DFT results

surface reaction Ir(hfac)(CO)2* -> Ir(CF3C(O)CC(CF3)O)(CO)2* + H* over the (111) facet of Ir precovered with 5.6 NH per nm², 1.61 nm² cell, hfac: hexafluoroacetylacetonate / r2SCAN+rVV10//rev-vdW-DF2 (remark: the same calculation in rev-vdW-DF2 missed its lab check on clean surfaces' barriers; the layer has a lower arrangement that the search missed; the barrier may be too high, as the path starts above the reactants' lowest state; counts from the reactant's rearranged layer; the top may be too high, as its layer is in a higher form than the reactant's; the search may have missed a lower arrangement of the layer) / transition-state energy relative to the gas-phase reactant -1.53 eV / change in transition-state energy from the clean surface, with both energies relative to the gas 1.04 eV
Ru(acac)2(CO)2(ads) → Ru(acac)2(CO)(ads) + CO(ads) on H-precovered Ru(10-15) (8.9 H/nm²), 1.69 nm² cell, acac: acetylacetonate / optB88-vdW//rev-vdW-DF2 (remark: the same calculation in rev-vdW-DF2 missed its lab check on clean surfaces' barriers; any barrier to entering the layer is left out) / transition-state energy relative to the gas-phase reactant -2.41 eV
reaction Rh(C2H4)2(acac)* → Rh(C2H4)2* + acac* on Rh(211) precovered with 7.9 O per nm², 1.78 nm² cell, acac: acetylacetonate / rev-vdW-DF2 (remark: this method missed its lab check on clean surfaces' barriers; the barrier may be too high, as the path starts above the reactants' lowest state; the saddle has no imaginary mode on a rigid slab; the layer rearranges into a higher form than its reference, and a lower one may exist; any barrier to entering the layer is left out; DFT didn't follow the whole path) / transition-state energy relative to the gas-phase reactant -0.16 eV
the reaction Mo((CH3)3CN)2(N(CH3)2)2* → Mo(CH3C(CH2)(CH3)N)((CH3)3CN)(N(CH3)2)2* + H* on Mo(321) precovered with 3.0 N(CH3)2 per nm², 1.67 nm² cell / optB88-vdW//rev-vdW-DF2 (remark: the same calculation in rev-vdW-DF2 missed its lab check on clean surfaces' barriers; any barrier to entering the layer is left out) / transition-state energy relative to the gas-phase reactant -0.13 eV
H transfer to the surface (SiH3CH3* → SiH2CH3* + H*) on the Si-terminated CoSi2(111) slab with a preadsorbed Cl layer of 9.9 atoms nm⁻², A = 1.12 nm² / RPBE//rev-vdW-DF2 (remark: the layer has a lower arrangement that the search missed; the surface itself rearranges; the layer rearranges into a higher form than its reference, and a lower one may exist; may include a further rebuilding of the surface) / transition-state energy relative to the gas-phase reactant 3.47 eV
the reaction Si2H6* → SiH3SiH2* + H* on Si-terminated IrSi(011) (axes b < a < c) precovered with 4.4 PF3 per nm², 1.57 nm² cell / optB88-vdW//rev-vdW-DF2 (remark: the same calculation in rev-vdW-DF2 missed its lab check on clean surfaces' barriers; the saddle has no imaginary mode on a rigid slab; any barrier to entering the layer is left out) / transition-state energy relative to the gas-phase reactant -0.22 eV